We ran HSE06 hybrid DFT on the (100) surface of NiV2O6·4H2O [C2/c] (ending in O over VH, from the bulk band edges) and found that its valence band maximum below the vacuum level is 7.98 eV. When the (100) orthorhombic CuHg2AlTe4 surface [Pmn2_1] (Hg2Te2 termination above CuAlTe2, from the bulk band edges) is calculated with HSE06 hybrid DFT, the valence band maximum below the vacuum level is 5.16 eV. When the (001) monoclinic Ag2SiTe3 surface [P2_1/c] (Ag termination above Te, from the bulk band edges) is calculated with r2SCAN+rVV10, the valence band maximum below the vacuum level is 4.89 eV. We ran r2SCAN+rVV10 on the (100) tetragonal ordered Hg0.5Cd0.5Te surface [P-4m2] (CdTe termination above HgTe, from the bulk band edges) and found that its valence band maximum below the vacuum level is 5.20 eV. We ran r2SCAN meta-GGA on the (100) tetragonal CaZr(AsO4)2 surface [I-4m2] (O termination above O and CaZrAs2O4, from the bulk band edges) and found that its valence band maximum below the vacuum level is 8.18 eV. When the (103) monoclinic ordered GeSe0.25S0.75 surface [Pm] (Ge termination above 2 S, from the bulk band edges) is calculated with r2SCAN+rVV10, the valence band maximum below the vacuum level is 4.81 eV. When the (100) orthorhombic ordered Sn0.875Ge0.125O2 surface [Immm] (4 O termination above Sn7GeO8, from the bulk band edges) is calculated with HSE06 hybrid DFT, the valence band maximum below the vacuum level is 9.09 eV. We ran r2SCAN meta-GGA on the (101) monoclinic ordered GeTe0.2Se0.8 surface [C2/m] (Ge5TeSe4 termination above Ge5TeSe4, from the bulk band edges) and found that its valence band maximum below the vacuum level is 3.90 eV. When the (001) tetragonal strontium zirconate surface [I4/mcm] (SrO termination above ZrO2, from the bulk band edges) is calculated with HSE06 hybrid DFT, the valence band maximum below the vacuum level is 5.05 eV. When the (100) surface of Ba3Bi2(PO4)4 [C2/c] (ending in half a plane of Ba over O, from the bulk band edges) is calculated with HSE06 hybrid DFT, the valence band maximum below the vacuum level is 5.67 eV. We ran r2SCAN+rVV10 on the (001) monoclinic C4H4CdN4O6 surface [P2_1/c] (O (out of CHO) termination above O, N (out of HN), O (out of HO) and O, from the bulk band edges) and found that its valence band maximum below the vacuum level is 8.33 eV. When a (110) slab of orthorhombic strontium hexafluorozirconate (SrZrF6) [Cmme] (F termination above F and F, from the bulk band edges) is calculated with r2SCAN meta-GGA, the valence band maximum below the vacuum level is 9.37 eV.